DFT (r2SCAN) gives Dy4Mg3Co2 (P2/m, No. 10) a crystallographic density D_x of 6.51 g cm⁻³, an energy above the convex hull of competing phases of 0 meV atom⁻¹ and an electronic DOS g(E_F) of 0.66 per eV per atom.
r2SCAN+U predicts that FeO (C2/c, No. 15) has a crystallographic density D_x of 5.80 g cm⁻³ and an energy above the convex hull of competing phases of 18 meV atom⁻¹. Experiment gives FeO (wüstite, NaCl type, Fm-3m) a density of 5.7 g/cm³ (iron-deficient Fe1-xO).
DFT-PBEsol gives Mg2VN3 (Cmc21) a crystallographic density D_x of 3.28 g cm⁻³ and an energy above the convex hull of competing phases of -73 meV atom⁻¹.
r2SCAN+rVV10 gives AgCd2AlTe4 (I-42m, No. 121) a crystallographic density D_x of 5.58 g cm⁻³, an energy above the convex hull of competing phases of 1 meV atom⁻¹ and a cohesion energy of 2.91 eV per atom.
DFT (r2SCAN) gives K2TiS3 (C2/c, No. 15) a crystallographic density D_x of 2.31 g cm⁻³, an energy above the convex hull of competing phases of -34 meV atom⁻¹ and a cohesion energy of 4.14 eV per atom.
r2SCAN+rVV10 gives monoclinic ZnAs2 a crystallographic density D_x of 5.19 g cm⁻³, an energy above the convex hull of competing phases of -73 meV atom⁻¹ and a cohesion energy of 2.80 eV per atom. When it is measured, the density is 4.94 g/cm³ (monoclinic).
DFT (r2SCAN) gives C14 WBe2 (P63/mmc, No. 194) a crystallographic density D_x of 10.75 g cm⁻³, an energy above the convex hull of competing phases of -97 meV atom⁻¹, a cohesion energy of 5.51 eV per atom and an electronic DOS g(E_F) of 0.31 per eV per atom. In experiments on it, the density is 10.744 g/cm³ (X-ray density).
DFT (r2SCAN) gives Th4Ge3N2 (I4/mmm, No. 139) a crystallographic density D_x of 9.44 g cm⁻³, a cohesion energy of 6.12 eV per atom and an electronic DOS g(E_F) of 0.56 per eV per atom.
DFT (r2SCAN) predicts that Ag4TeSe2 (P1) has a crystallographic density D_x of 7.25 g cm⁻³, an energy above the convex hull of competing phases of 38 meV atom⁻¹ and a cohesion energy of 2.76 eV per atom.
DFT (r2SCAN) predicts that W2Al (P42/mnm) has a crystallographic density D_x of 14.41 g cm⁻³, an energy above the convex hull of competing phases of 50 meV atom⁻¹, a cohesion energy of 6.56 eV per atom and an electronic DOS g(E_F) of 0.46 per eV per atom.
r2SCAN+U predicts that BaSr4O5 (C2/m, No. 12) has a crystallographic density D_x of 5.24 g cm⁻³ and an energy above the convex hull of competing phases of 17 meV atom⁻¹.
DFT (r2SCAN) gives Sc5O7 (C2/m, No. 12) a crystallographic density D_x of 4.27 g cm⁻³, an energy above the convex hull of competing phases of 57 meV atom⁻¹, a cohesion energy of 7.03 eV per atom and an electronic DOS g(E_F) of 0.12 per eV per atom.
DFT (r2SCAN) predicts that arsenopyrite-type FeSbS has a crystallographic density D_x of 7.05 g cm⁻³, an energy above the convex hull of competing phases of 114 meV atom⁻¹ and a cohesion energy of 3.64 eV per atom. In the lab, it shows a density of 6.94 g/cm³ (gudmundite, X-ray density).
r2SCAN+U predicts that Fe3O2(BO3) (Pbam, No. 55) has a crystallographic density D_x of 4.76 g cm⁻³ and an energy above the convex hull of competing phases of -23 meV atom⁻¹. Measurements on it find a density of 4.7 g/cm³ (paigeite).
DFT (r2SCAN) predicts that LiBH4 phase III has a crystallographic density D_x of 0.72 g cm⁻³, an energy above the convex hull of competing phases of 20 meV atom⁻¹ and a cohesion energy of 3.20 eV per atom. Experiment gives LiBH4 (Pnma) a density of 0.68 g/cm³.
optB86b-vdW predicts that Pd3Te4 (C2/m, No. 12) has a crystallographic density D_x of 8.42 g cm⁻³, an energy above the convex hull of competing phases of 6 meV atom⁻¹ and an electronic DOS g(E_F) of 0.45 per eV per atom.